DFT results

trigonal CrInTeO6 in P-31c by r2SCAN+U -> d_NN(Te–O) 1.93 Å, d_NN(Cr–O) 1.98 Å, d_NN(In–O) 2.19 Å